Calculated properties

Within PBEsol, tetragonal ordered Zr$_{0.75}$Ti$_{0.25}$O$_{2}$ (I-42m, no. 121) is found to have a frequency of the lowest Γ-point optical mode (negative values denote imaginary frequencies) of 97.84 cm^-1 and a relative permittivity ε$_{r}$ (electronic contribution, averaged over directions) of 5.796.
Within PBEsol, Sr2TiNbO6 (Fm-3m) (+1% uniaxial strain along [110]) is found to have a volume per atom of 12.4 Å³/atom.
CoCuSi2 (Pmc21) was studied in MACE-MPA-0 (machine-learned potential), where its frequency of the lowest Γ-point optical mode (negative values denote imaginary frequencies) equals 120.0 cm^-1.
rhombohedral ScGaO$_{3}$ (scandium gallium oxide) (R32, no. 155) was studied in PBE, where its volume per atom equals 11.1 Å³/atom.